Computed values

With PBEsol, we obtain for tetragonal ordered BeTe0.5Se0.5 (P-4m2) a mean atomic volume of 19.5 Å^3/atom. Calculations on a (110)-oriented surface of cubic Li2AgPd (Fm-3m) (8.4 Å film) with LDA yield a calculated E_gap of 0.00 eV.